Simulation summary

[binary-encounter-Bethe (BEB) theory on Hartree-Fock orbitals with an ωB97M-V threshold] gaseous GeH(NMe2), name: (dimethylamido)hydridogermanium (remark: not checked against measurements): electron-impact ionization rate coefficient (Maxwellian electrons, kT = 2 eV) = 5.7e-16 m³/s, electron-impact ionization rate coefficient (Maxwellian electrons, kT = 3 eV) = 3.7e-15 m³/s, electron-impact ionization rate coefficient (Maxwellian electrons, kT = 5 eV) = 2e-14 m³/s, electron-impact ionization rate coefficient (Maxwellian electrons, kT = 10 eV) = 9.1e-14 m³/s
[binary-encounter-Bethe (BEB) theory on Hartree-Fock orbitals with an ωB97M-V threshold] gaseous SnH2(OH)2, name: dihydridodihydroxotin (remark: not checked against measurements): electron-impact ionization rate coefficient (Maxwellian electrons, kT = 2 eV) = 1e-16 m³/s, electron-impact ionization rate coefficient (Maxwellian electrons, kT = 3 eV) = 1e-15 m³/s, electron-impact ionization rate coefficient (Maxwellian electrons, kT = 5 eV) = 8.1e-15 m³/s, electron-impact ionization rate coefficient (Maxwellian electrons, kT = 10 eV) = 4.8e-14 m³/s
[binary-encounter-Bethe (BEB) theory on Hartree-Fock orbitals with an ωB97M-V threshold] gaseous Sn(CH2SiMe3)Cl3, name: trichloro(trimethylsilylmethyl)tin (remark: not checked against measurements): electron-impact ionization rate coefficient (Maxwellian electrons, kT = 2 eV) = 3.5e-16 m³/s, electron-impact ionization rate coefficient (Maxwellian electrons, kT = 3 eV) = 3.7e-15 m³/s, electron-impact ionization rate coefficient (Maxwellian electrons, kT = 5 eV) = 2.9e-14 m³/s, electron-impact ionization rate coefficient (Maxwellian electrons, kT = 10 eV) = 1.7e-13 m³/s
[binary-encounter-Bethe (BEB) theory on Hartree-Fock orbitals with an ωB97M-V threshold] gaseous GeCp2, name: bis(cyclopentadienyl)germanium (remark: not checked against measurements): electron-impact ionization rate coefficient (Maxwellian electrons, kT = 2 eV) = 1.5e-15 m³/s, electron-impact ionization rate coefficient (Maxwellian electrons, kT = 3 eV) = 9e-15 m³/s, electron-impact ionization rate coefficient (Maxwellian electrons, kT = 5 eV) = 4.6e-14 m³/s, electron-impact ionization rate coefficient (Maxwellian electrons, kT = 10 eV) = 2e-13 m³/s